First-principles data

SnMg₄Se₂Te₃ (R3m, No. 160), +1% biaxial strain in the (0001) plane
functional: hybrid DFT (HSE06)
calculated VBM–CBM gap: 0.37 eV